1. PdGa$_3$ (Cmcm): r2SCAN maximum ρλ over the transport axes 18.0 ×10⁻¹⁶ Ω m²